Calculated properties

## tetragonal Ag16Be8SnSi7Te32 in I-4
PBE0 results
PBE0 band gap: 2.15 eV

## tetragonal Ag8Mg16Ga7SbTe32 in I-42m
PBE0 results
PBE0 band gap: 2.00 eV

## monoclinic YAg3Cl6 in C2/m
PBE0 results
PBE0 band gap: 4.40 eV

## ScMoO4 in P-1
PBE0 results
PBE0 band gap: 2.66 eV

## tetragonal ordered KBr0.8Cl0.2 in I4/m
PBE0 results
PBE0 band gap: 6.51 eV

## monoclinic Cu2ZnSiTe2Se2 in C2
PBE0 results
PBE0 band gap: 1.98 eV

## triclinic IrP3O9 in P-1
PBE0 results
PBE0 band gap: 5.03 eV

## Pb15CrS48 in Cm
PBE0 results
PBE0 band gap: 1.75 eV

## tetragonal Al2MoO6 in P42/mnm
PBE0 results
PBE0 band gap: 2.98 eV